{"formula": "amorphous In-Ga mixed oxide with a molar In-to-Ga ratio of 2:1", "case": "O atom (bonded to 2 In and 1 Ga; 2.98 Å from the defect) at interstitial H (charge -1; as H on metal; nearest metals In at 1.9 Å, In at 2.3 Å, Ga at 3.0 Å, Ga at 3.1 Å and In at 3.2 Å)", "xc": "r2SCAN", "remark": "not checked against measurements; a learned potential made the glass; usually not the lowest form at this charge; without the cell's charged background, about 0.2 eV higher per unit of positive charge; with the core hole its sign may differ", "initial-state O 1s binding-energy shift (relative to its element's mean in the defect-free film) [eV]": 0.10, "initial-state O 1s binding-energy shift (relative to the same atom without the defect) [eV]": -0.10}
{"formula": "amorphous In-Zn mixed oxide with a molar In-to-Zn ratio of 1:5", "case": "O atom (bonded to 1 In and 3 Zn; 2.93 Å from the defect) at an O vacancy (charge 0; the missing O was bonded to 2 In and 2 Zn; nearest metals Zn at 1.7 Å, In at 1.9 Å, In at 2.3 Å, Zn at 2.3 Å and Zn at 2.9 Å)", "xc": "r2SCAN", "remark": "not checked against measurements; a learned potential made the glass; it may ionize in a larger cell; with the core hole its sign may differ", "initial-state O 1s binding-energy shift (relative to its element's mean in the defect-free film) [eV]": 0.15, "initial-state O 1s binding-energy shift (relative to the same atom without the defect) [eV]": 0.14}
{"formula": "amorphous In-Zn mixed oxide with a molar In-to-Zn ratio of 1:2", "case": "O atom (bonded to 2 In and 2 Zn; 3.43 Å from the defect) at an O vacancy holding one H (charge +1; as H on metal; the missing O was bonded to 5 Zn; nearest metals Zn at 1.9 Å, Zn at 2.0 Å, Zn at 2.1 Å, Zn at 2.4 Å and Zn at 2.5 Å)", "xc": "r2SCAN", "remark": "not checked against measurements; a learned potential made the glass; without the cell's charged background, about 0.2 eV higher per unit of positive charge; with the core hole its sign may differ", "initial-state O 1s binding-energy shift (relative to its element's mean in the defect-free film) [eV]": 0.21, "initial-state O 1s binding-energy shift (relative to the same atom without the defect) [eV]": 0.08}
{"formula": "amorphous InGaZnO_x (In/Ga/Zn molar ratio 5/1/6)", "case": "O atom (bonded to 2 In and 3 Zn; to 1 In and 3 Zn without the defect; 3.85 Å from the defect) at interstitial H (charge +1; as a hydroxyl; nearest metals Zn at 2.5 Å, Zn at 2.5 Å, Zn at 2.5 Å, Zn at 2.6 Å and Zn at 2.8 Å)", "xc": "r2SCAN", "remark": "not checked against measurements; a learned potential made the glass; includes a lasting rearrangement of the glass; without the cell's charged background, about 0.2 eV higher per unit of positive charge; with the core hole its sign may differ", "initial-state O 1s binding-energy shift (relative to its element's mean in the defect-free film) [eV]": -0.16, "initial-state O 1s binding-energy shift (relative to the same atom without the defect) [eV]": 0.10}